Simulation summary

a-HfO₂ functionalized with OH at 6.7 groups/nm², Si atom (bonded to 4 Cl, and to 2 O of the surface) of intact adsorbed SiCl4, adsorbed at an areal density of 0.84/nm² / HSE06 ΔSCF on r2SCAN+rVV10 geometries (remark: its lab check passed, but had no case like this; one small patch, and a learned potential made the glass; at best metastable, as a reacted form is lower) / silicon 2p3/2 ionisation energy referred to the adsorbate-free surface's vacuum level after calibration against a single measured line: 107.83 eV
amorphous SiO₂ bearing 4.1 silicon-bound CH₃ groups per square nanometer, surface Si atom (bonded to 2 O and C, and to O of the adsorbate; 1.8 Å below the adsorbate-free surface's top heavy atom) beside reacted acetic acid (turned into C3H7O2 (with CH3 from the slab, on Si)), adsorbed at an areal density of 0.69/nm² / HSE06 ΔSCF on r2SCAN+rVV10 geometries (remark: its lab check passed, but had no case like this; one small patch, and a learned potential made the glass; other products may be lower) / silicon 2p3/2 ionisation energy referred to the adsorbate-free surface's vacuum level after calibration against a single measured line: 107.10 eV / ΔEB(Si 2p3/2) relative to the substrate line: -1.01 eV
bare CoSi2(111), ending in a Si-Co-Si trilayer, surface Si atom (bonded to 3 Co and 2 Si, and to I of the adsorbate; level with the adsorbate-free surface's top heavy atom) beside reacted HI (split into I (on Co and Si) and H (on Co)), coverage 0.91 per nm² / PBEsol ΔSCF on r2SCAN+rVV10 geometries (remark: its lab check passed, but had no case like this; other products may be lower) / Si 2p3/2 BE (vs. EF, one-point calibration to experiment): 99.66 eV / ΔEB(Si 2p3/2) relative to the substrate line: 0.08 eV
clean Si(100)-p(2×2) with buckled dimers, Si atom (in C3H9Si; bonded to 3 C, and to Si of the surface) of the adsorbed product of the step SiMe3Cl → SiMe3* + Cl*, adsorbed at an areal density of 0.85/nm² / r2SCAN ΔSCF on r2SCAN+rVV10 geometries (remark: its lab check passed, but had no case like this; the product may have lower forms) / silicon 2p3/2 ionisation energy referred to the adsorbate-free surface's vacuum level after calibration against a single measured line: 104.82 eV / ΔEB(Si 2p3/2) relative to the substrate line: 0.58 eV / initial-state part of BE(Si 2p3/2) − BE(substrate Si 2p3/2): -0.50 eV / final-state (screening) contribution to the Si 2p3/2 binding energy shift from the substrate line: 1.08 eV
Mo(110)-(2×1)-O (θ = 1/2, 3-fold hollow sites), Si atom (in C2H8NSi; bonded to 2 H and N, and to O of the surface) of reacted SiH3(NMe2) (split into C2H8NSi (on Mo and O) and H (on Mo)), adsorbed at an areal density of 0.89/nm² / r2SCAN ΔSCF on r2SCAN+rVV10 geometries (remark: its lab check passed, but had no case like this; other products may be lower) / Si 2p3/2 BE (vs. EF, one-point calibration to experiment): 101.81 eV
clean NiSi(010) (Pnma setting, b the shortest axis), surface Si atom (bonded to 4 Ni and Si, and to Mo of the adsorbate; 0.2 Å above the adsorbate-free surface's top heavy atom) beside reacted MoOCl4 (split into Cl3MoO (on Ni and Si) and Cl (on Si)), adsorbed at an areal density of 0.89/nm² / r2SCAN ΔSCF on r2SCAN+rVV10 geometries (remark: its lab check passed, but had no case like this; the thin slab distorts; the surface is metastable, as it has a lower form; other products may be lower) / Si 2p3/2 BE (vs. EF, one-point calibration to experiment): 98.73 eV / ΔEB(Si 2p3/2) relative to the substrate line: -0.84 eV / initial-state part of BE(Si 2p3/2) − BE(substrate Si 2p3/2): -0.80 eV / final-state (screening) contribution to the Si 2p3/2 binding energy shift from the substrate line: -0.04 eV
amorphous Si₃N₄ with NH₂ and NH surface densities of 4.3 and 4.3 nm⁻², respectively, surface Si atom (bonded to 4 N; 2.6 Å below the surface's top heavy atom; one of 12 alike) / PBEsol ΔSCF on r2SCAN+rVV10 geometries (remark: its lab check passed, but had no case like this; one small patch, and a learned potential made the glass; the surface is metastable, as it has a lower form) / EB(Si 2p3/2) (E_vac = 0, calibrated to one experimental line): 105.26 eV / ΔEB(Si 2p3/2) relative to the substrate line: 0.15 eV
a-InGaZnO₄ functionalized with OH at 6.9 groups/nm², Si atom (in C3H9Si; bonded to 3 C, and to O of the surface) of the adsorbed product of the step O-H* + SiMe3(NMe2) → O-SiMe3* + HNMe2, adsorbed at an areal density of 0.86/nm² / HSE06 ΔSCF on r2SCAN+rVV10 geometries (remark: its lab check passed, but had no case like this; one small patch, and a learned potential made the glass; the surface is metastable, as it has a lower form; the product may have lower forms) / silicon 2p3/2 ionisation energy referred to the adsorbate-free surface's vacuum level after calibration against a single measured line: 105.23 eV
bare C54-TiSi2(001), Si atom (in SiH2; bonded to 2 H, and to 2 Si and Ti of the surface) of reacted SiH2I2 (split into SiH2 (on Si and Ti) and 2 × I (on Ti)), coverage 0.64 per nm² / PBEsol ΔSCF on r2SCAN+rVV10 geometries (remark: its lab check passed, but had no case like this; the thin slab distorts; the surface is metastable, as it has a lower form; other products may be lower) / Si 2p3/2 BE (vs. EF, one-point calibration to experiment): 99.52 eV / ΔEB(Si 2p3/2) relative to the substrate line: 0.36 eV
a-Al₂O₃ functionalized with OH at 7.2 groups/nm², Si atom (bonded to 4 I, and to O of the surface) of intact adsorbed SiI4, adsorbed at an areal density of 0.90/nm² / PBEsol ΔSCF on r2SCAN+rVV10 geometries (remark: its lab check passed, but had no case like this; one small patch, and a learned potential made the glass; the surface is metastable, as it has a lower form; at best metastable, as a reacted form is lower) / silicon 2p3/2 ionisation energy referred to the adsorbate-free surface's vacuum level after calibration against a single measured line: 106.96 eV
Si0.5Ge0.5(100)-(2×1), with one H on each dimer atom, surface Si atom (bonded to Si and 2 Ge, and to O of the adsorbate; 0.1 Å below the adsorbate-free surface's top heavy atom) beside reacted acetic acid (turned into C2H5O2 (with H from the slab, on Si)), coverage 0.82 per nm² / r2SCAN ΔSCF on r2SCAN+rVV10 geometries (remark: one random arrangement of the alloy; other products may be lower) / silicon 2p3/2 ionisation energy referred to the adsorbate-free surface's vacuum level after calibration against a single measured line: 104.78 eV / ΔEB(Si 2p3/2) relative to the substrate line: 0.82 eV / initial-state part of BE(Si 2p3/2) − BE(substrate Si 2p3/2): 0.49 eV / final-state (screening) contribution to the Si 2p3/2 binding energy shift from the substrate line: 0.33 eV
bare RuAl (110) substrate, Si atom (in C4H12N2Si; bonded to 2 N, and to 2 Ru and Al of the surface) of reacted SiH2(NMe2)2 (split into C4H12N2Si (on Al and Ru) and 2 × H (on Ru)), adsorbed at an areal density of 1.00/nm² / RPBE ΔSCF on r2SCAN+rVV10 geometries (remark: its lab check passed, but had no case like this; other products may be lower) / Si 2p3/2 BE (vs. EF, one-point calibration to experiment): 100.05 eV